{"formula": "rock salt scandium nitride", "xc": "GGA-PBEsol", "polycrystalline longitudinal elastic wave velocity vl [km s⁻¹]": 9.979, "transverse wave speed cT in a polycrystalline solid [km s⁻¹]": 6.173, "elastic Debye temperature θD [K]": 906.4, "experiment": "Debye temperature 721 K"}